Calculated properties

HfZr$_{2}$ in P6/mmm, (11$\bar{2}$0) face, 9.9 Å film / r²SCAN / surface energy 1.9 J m-2
CaPdCuGa in R3m, (11$\bar{2}$0) face, 12.8 Å film / HSE (remark: doubtful: it includes the strain energy of another functional's geometry) / surface energy 1.1 J m-2